barium platinum aluminum oxide Ba3PtAl10O20 (No. 12), CB electrons | HSE06 + spin-orbit coupling (remark: The electrons are so heavy that they may hop rather than move in bands, which the calculation assumes) | thermoelectric power (TEP) at 900 K with doping of 1e+18 per cubic centimetre: -801 μV K⁻¹ | thermoelectric power (TEP) at 900 K with doping of 1e+19 per cubic centimetre: -602 μV K⁻¹ | thermoelectric power (TEP) at 900 K with doping of 1e+20 per cubic centimetre: -404 μV K⁻¹ | thermoelectric power (TEP) at 900 K with doping of 1e+21 per cubic centimetre: -209 μV K⁻¹
elpasolite K2NaScF6 (Fm-3m), electrons | r2SCAN + spin-orbit coupling (remark: The electrons are so heavy that they may hop rather than move in bands, which the calculation assumes) | thermoelectric power (TEP) at 900 K with doping of 1e+18 per cubic centimetre: -943 μV K⁻¹ | thermoelectric power (TEP) at 900 K with doping of 1e+19 per cubic centimetre: -745 μV K⁻¹ | thermoelectric power (TEP) at 900 K with doping of 1e+20 per cubic centimetre: -547 μV K⁻¹ | thermoelectric power (TEP) at 900 K with doping of 1e+21 per cubic centimetre: -348 μV K⁻¹
Y2TeO6 (No. 19), p-type transport | HSE06 + spin-orbit coupling (remark: The holes are so heavy that they may hop rather than move in bands, which the calculation assumes) | thermoelectric power (TEP) at 900 K with doping of 1e+18 per cubic centimetre: 859 μV K⁻¹ | thermoelectric power (TEP) at 900 K with doping of 1e+19 per cubic centimetre: 661 μV K⁻¹ | thermoelectric power (TEP) at 900 K with doping of 1e+20 per cubic centimetre: 462 μV K⁻¹ | thermoelectric power (TEP) at 900 K with doping of 1e+21 per cubic centimetre: 262 μV K⁻¹
potassium cadmium arsenide K4CdAs2 (No. 166), p-type transport | r2SCAN + spin-orbit coupling (remark: The undoped crystal's own electrons and holes change the coefficient by 10 μV/K or more up to 10¹⁹ per cm³ at 900 K, and the second set's often at heavier doping and lower temperature too. Those values, of which some even have their sign reversed, hang on the gap, and on giving electrons and holes the same relaxation time. r2SCAN usually makes a gap too narrow. HSE06 gives these bands a gap of 1.28 eV) | thermoelectric power (TEP) at 900 K with doping of 1e+18 per cubic centimetre: -210 μV K⁻¹ | thermoelectric power (TEP) at 900 K with doping of 1e+19 per cubic centimetre: 566 μV K⁻¹ | thermoelectric power (TEP) at 900 K with doping of 1e+20 per cubic centimetre: 405 μV K⁻¹ | thermoelectric power (TEP) at 900 K with doping of 1e+21 per cubic centimetre: 204 μV K⁻¹